[optB86b-vdW] monoclinic HfW3Pd4Si4 in Pm (remark: doubtful: it includes the strain energy of another functional's geometry): ΔE_mix vs. Pnma WPdSi and Pnma HfPdSi = -10.18 meV per atom